Computed values

| compound | system | functional | remark | result |
|---|---|---|---|---|
| amorphous HfO2 film surface with an areal OH density of 6.7/nm² | reaction O-H* + HfI4 → O-HfI3* + HI, supercell area of 1.19 nm² | HSE06-D3(BJ)//r2SCAN+rVV10 | not checked against measurements; one patch of a glass that a learned potential made | energy of the adsorbed products relative to the separated reactants -2.93 eV; overall energy change of reaction from isolated reactants to isolated products -2.25 eV; energy cost of desorbing the volatile by-product 0.69 eV |
| the reaction SiN(CH3)2* → N(CH3)2* + Si* on Si-terminated IrSi(011) (axes b < a < c) | - | RPBE//rev-vdW-DF2 | not checked against measurements | energy change of the surface reaction, each species adsorbed on its own -0.18 eV |
| the reaction AlH3* → AlH2* + H* on Al/Co-terminated CoAl(110) | - | optB88-vdW//rev-vdW-DF2 | this method puts whole depositions too far uphill | energy change of the surface reaction, each species adsorbed on its own -0.16 eV |
| reaction SiC* → C* + Si* on Si-terminated CoSi2(111) | - | RPBE//rev-vdW-DF2 | not checked against measurements; the surface itself rearranges | energy change of the surface reaction, each species adsorbed on its own 0.38 eV |
| the reaction Ti(CH3)2Cp2* + H* → Ti(CH3)Cp2* + CH4* on Al-terminated Al3Ti(110) | - | r2SCAN+rVV10//rev-vdW-DF2 | this method puts whole depositions too far uphill | energy change of the surface reaction, each species adsorbed on its own -0.79 eV |
| reaction Al(Me-amd)(CH3)* → Al(Me-amd)* + CH3* on Rh(111) | Me-amd: N,N'-dimethylacetamidinate | r2SCAN+rVV10//rev-vdW-DF2 | this method puts whole depositions too far uphill; the slab's lower magnetic state isn't used | energy change of the surface reaction, each species adsorbed on its own 0.42 eV |
| amorphous SiO2 film surface with an areal OH density of 4.1/nm² | reaction O-H* + Ru(EtCp)2 → O-Ru(EtCp)* + EtCpH (Ru(EtCp)2 = bis(ethylcyclopentadienyl)ruthenium) at a full inhibitor layer of HCOOH (bound by HCOOH + OH* → CHO2* + H2O; 4.1 per nm²), less one molecule per cell,, supercell area of 1.45 nm² | ωB97M-V//r2SCAN+rVV10 | not checked against measurements; one patch of a glass that a learned potential made; the slab has a lower form | energy of the adsorbed products relative to the separated reactants 1.43 eV; overall energy change of reaction from isolated reactants to isolated products 1.61 eV |
| dissociation of adsorbed NH2N into adsorbed NH2 and adsorbed N on the N-terminated (10-11) surface of ε-TaN | - | rev-vdW-DF2 | not checked against measurements | energy change of the surface reaction, each species adsorbed on its own -2.18 eV |
| reaction Ir(CH2CHCHCH2)(Cp)* + O* → Ir(CH2CHCHCH2)* + cyclo[CH(O)CHCHCHCH]* on Ir(111) | - | RPBE//rev-vdW-DF2 | this method puts whole depositions too far uphill | energy change of the surface reaction, each species adsorbed on its own -1.81 eV |
| the reaction cyclo[CCCHCHCH]* → CHCHCHCC* on Ni-terminated δ-Ni2Si(100) (axes b < a < c) | - | optB88-vdW//rev-vdW-DF2 | not checked against measurements | energy change of the surface reaction, each species adsorbed on its own 0.82 eV |
| clean copper (110) surface | reaction SiMe3(NMe2) → C5H14NSi* + H* (by C-H scission; SiMe3(NMe2) = (dimethylamino)trimethylsilane), supercell area of 1.08 nm² | rev-vdW-DF2//r2SCAN+rVV10 | not checked against measurements | reaction energy from the separated reactants to the adsorbed products, with the surface annealed -0.79 eV |
| OH- and NH-terminated β-Si3N4(0001) (6.0 OH/nm², 6.0 NH/nm²) | reaction O-H* + Ru(cymene)(chd) → O-Ru(chd)(cymene·H)* (Ru(cymene)(chd) = (1,3-cyclohexadiene)(p-cymene)ruthenium), supercell area of 1.50 nm² | ωB97M-V//r2SCAN+rVV10 | not checked against measurements; the slab has a lower form | reaction energy from the separated reactants to the adsorbed products, with the surface annealed -0.10 eV |